DFT results

- Ti2WMoTe8 (P-6m2), +1.6% uniaxial strain along [1-100]: optB88-vdW electronic density of states near the Fermi level (within about 0.4 eV) 0.398 states/eV per atom
- Ti4Pt3PdSi8 (Pm): BLYP electronic density of states near the Fermi level (within about 0.4 eV) 0.569 states/eV per atom
- monoclinic Nb$_{6}$CN$_{5}$ (P2/m): SCAN electronic density of states near the Fermi level (within about 0.4 eV) 0.420 states/eV per atom
- InAgO (Pma2), -0.8% uniaxial strain along [010]: optB88-vdW electronic density of states near the Fermi level (within about 0.4 eV) 0.147 states/eV per atom
- Li2MnTa3O8 (R3m): PBEsol electronic density of states near the Fermi level (within about 0.4 eV) 0.289 states/eV per atom, spin polarisation of the electronic states near the Fermi level 5.49 %, maximum atom-resolved spin moment 4.123 Bohr magnetons
- monoclinic FeZn$_{13}$ (C2/m), +4.5% shear strain between [100] and [010]: PBEsol electronic density of states near the Fermi level (within about 0.4 eV) 0.299 states/eV per atom, total energy per atom referenced to zero strain 5.791 meV per atom, shearing stress 2.958 GPa
- Ta3Nb3C2B4 (P-3m1): rev-vdW-DF2 electronic density of states near the Fermi level (within about 0.4 eV) 0.323 states/eV per atom
- monoclinic Zr$_{5}$Nb$_{2}$N$_{7}$ (C2/m): r2SCAN electronic density of states near the Fermi level (within about 0.4 eV) 0.286 states/eV per atom
- HfNbO4 (Pmn2_1, no. 31), same cell size and shape as HfTiO4: PBEsol electronic density of states near the Fermi level (within about 0.4 eV) 0.404 states/eV per atom
- monoclinic NbTiSi$_{4}$ (C2/m), +1.5% biaxial strain in the (001) plane, other dimensions held: r2SCAN electronic density of states near the Fermi level (within about 0.4 eV) 0.391 states/eV per atom, total energy per atom referenced to zero strain 5.947 meV per atom, half-trace of the in-plane stress tensor (compression negative) 4.420 GPa
- AuInSn (Amm2), -2% uniaxial strain along [001]: LDA electronic density of states near the Fermi level (within about 0.4 eV) 0.386 states/eV per atom
- orthorhombic BaFe$_{2}$Se$_{3}$ (Cmcm): PBEsol electronic density of states near the Fermi level (within about 0.4 eV) 0.809 states/eV per atom
- Cu2FeSnSe4 (I-42m): PBEsol electronic density of states near the Fermi level (within about 0.4 eV) 0.413 states/eV per atom, maximum atom-resolved spin moment 2.908 Bohr magnetons
- orthorhombic BiVTe$_{4}$ (Pmn2$_{1}$), on the lattice of BiTaTe4: LDA electronic density of states near the Fermi level (within about 0.4 eV) 0.717 states/eV per atom, spin polarisation of the electronic states near the Fermi level 41.33 %, maximum atom-resolved spin moment 1.374 Bohr magnetons
- Ta3NbV2N6 (P321), -1.6% biaxial strain in the (0001) plane: PBEsol (remark: doubtful) electronic density of states near the Fermi level (within about 0.4 eV) 0.208 states/eV per atom
- orthorhombic Ta$_{2}$NbWAl$_{12}$ (Pmmm), at 10 GPa: PBEsol electronic density of states near the Fermi level (within about 0.4 eV) 0.219 states/eV per atom